First-principles data

[r2SCAN+rVV10] (Ge, Ce) co-doped monoclinic Hf0.5Zr0.5O2 (P21/c) with 3.12% Ge and 3.12% Ce on the cation sites, σ = 0, single SQS configuration, Hf15Zr15GeCeO64 (remark: not checked against measurements): total energy relative to the ferroelectric orthorhombic phase (Pca21) = -28.0 meV per formula unit
[LAK on r2SCAN geometries] amorphous In-Zn-O with In:Zn = 2:1, Zn atom (bonded to 4 O; 3.85 Å from the defect) at an O vacancy (charge 0; the missing O was bonded to 4 In; nearest metals In at 1.7 Å, In at 2.4 Å, In at 2.5 Å, In at 2.8 Å and Zn at 3.7 Å) (remark: such values missed their lab check; a learned potential made the glass; includes a lasting rearrangement of the glass): nuclear quadrupole coupling constant C_Q of ⁶⁷Zn = -14.3 MHz
[r2SCAN+rVV10] I adsorbed on clean TiN(100), coverage 8.4 nm⁻², 0.71 nm² slab cell: ⟨q_Bader⟩ before modification, surface Ti sites taking up 1 added I = 1.84 e, q_Ti from Bader analysis, averaged over surface Ti with 1 bonded added I, after modification = 1.90 e, starting mean length of the surviving Ti–N back bonds at surface Ti to which 1 added I will be bonded = 2.092 angstrom, mean interatomic distance along intact Ti–N back bonds in the modified surface, for surface Ti binding 1 added I = 2.109 angstrom
[rev-vdW-DF2] otherwise H-terminated Si(110), band of the symmetric stretch of H bonded to B and Ge (one mode per cell) at the reacting site after the step B2H6(g) → BH3* + BH3(g) (at two bonded surface atoms (bare Ge and bare Ge)), 1.3 nm² per periodic cell (remark: the product may have lower forms): ω_harm = 1701 cm^-1
[r2SCAN] non-crystalline In–Ga–Zn oxide with [In]:[Ga]:[Zn] = 3:1:1, O atom (neighbours Ga at 1.85 Å (which has 3 O), Ga at 1.89 Å (4 O), In at 2.24 Å (4 O); 2.6 Å from the defect) at an O vacancy with one H 3.0 Å away (charge 0; as H on metal; the missing O was bonded to 2 In, 1 Ga and 1 Zn; the metals nearest to the vacant site are In at 2.0 Å, In at 2.1 Å, In at 2.5 Å, Zn at 2.6 Å and Ga at 3.2 Å) (remark: a learned potential made the glass; this form is never the stable one in HSE06): s-projected atomic spin population (PAW sphere) = 0.006 electrons, p-electron spin moment of the atom within its PAW sphere = 0.044 electrons
[r2SCAN+rVV10] hydrogen-free a-SiOC containing 9 at.% carbon (Si42C10O64 cell), reaction Si-C + HCl → Si-Cl + H-C of one molecule with one Si-C bond, one typical bond, r(Si–C) = 1.89 Å, CN(attacked Si) = 2 O + 2 C, CN(leaving C) = 4 Si, θ at C = 84°, 103°, 112° relative to the bond (remark: this method missed its lab check on reaction energies; the glass is a bond-switching model; other bonds change too): change in Gibbs free energy on reaction at 1 bar per gaseous species and 25 °C = 2.55 eV, change in Gibbs free energy on reaction at 1 bar per gaseous species and 400 °C = 3.20 eV, change in Gibbs free energy on reaction at 1 bar per gaseous species and 900 °C = 4.04 eV
[HSE06 ΔSCF on r2SCAN+rVV10 geometries] α-cristobalite SiO2(101) surface with 4.9 single silanol groups per nm², C atom (in C3H9O4Si; bonded to 3 H and Si) of the adsorbed product of the step O-SiMe2(OMe)* + O3 → O-SiMe(OMe)(OOOMe)* (earlier: SiMe2(OMe)2 binds at O-H and loses OMe as MeOH), coverage = 0.61/nm2 (remark: not checked against measurements; the product may have lower forms): core-level C 1s binding-energy shift (relative to C bonded to 3 H and Si in gaseous SiMe2(OMe)2) = 0.41 eV
[r2SCAN ΔSCF] zinc blende GaP (F-43m, cubic), H–S defect pair (H_i–S_P), charge 0, atom: P with 4 Ga at 2.33 to 2.37 Å, 2.8 Å from the defect (remark: such values missed their lab check, which had only other elements; one k-point can split like atoms by about 0.3 eV): P 2p XPS chemical shift relative to the defect-free host = -0.15 eV, initial-state term of ΔEB(P 2p) (defective minus perfect crystal) = -0.15 eV, final-state contribution to the P 2p core-level shift relative to the perfect crystal = 0.00 eV